In₂Ga₂P₃As (space group R3m), +3% uniaxial deformation along [0001] / GFN1-xTB (tight binding) / E_strained − E_unstrained 6.974 meV atom⁻¹ / tension-positive uniaxial stress 3.086 GPa
Ti₃Co₃Ge₂Si (space group P6̄) / PET-OMat-S (machine-learned potential) / formation energy -0.7 eV atom⁻¹
BST 50/50 (space group P4/mmm), +1% uniaxial deformation along [001] / PBE / electron band mass 0.60 mₑ
SnSi₇ (space group P4̄3m), biaxially strained by -0.5% in the (001) plane / MACE-MPA-0 (machine-learned potential) (remark: without LO-TO splitting) / highest-frequency Γ mode without LO–TO splitting 422 1/cm
InCu₃O₂ (space group Pmma) / PBEsol (remark: doubtful: it includes the strain energy of another functional's geometry) / formation energy -0.4 eV atom⁻¹
WMoS4 (space group P-6m2) / rev-vdW-DF2 / Hill-averaged shear modulus GH 41.90 GPa / E_VRH 101.6 GPa / elastic constant C11 233.6 GPa / elastic constant C12 54.75 GPa / elastic constant C13 11.00 GPa
TiSe2 (space group P-3m1), on the lattice of SnSe2 / PBE+D3(BJ) / average Fermi velocity 1.997 10⁵ m/s
MgCdZn₃O₅ (space group R3m) / LDA / theoretical direct gap Eg,dir 0.373 eV
C40 tungsten silicide / r²SCAN / bulk modulus B0 238 GPa; vs expt.: WSi2 (I4/mmm): bulk modulus 222 GPa
CuFeBr₄ (space group Cmmm) / rSCAN / magnetic moment per atom 0.8 μB/atom
GeTaVS₆, two-dimensional (2D) nanosheet, +6% in-plane uniaxial strain perpendicular to the shortest lattice vector / SCAN / CBM depth below vacuum 5.5 eV
Ti₂PtPdSi₄ (space group Pm) / TPSS / cell volume per atom 15 Å3/atom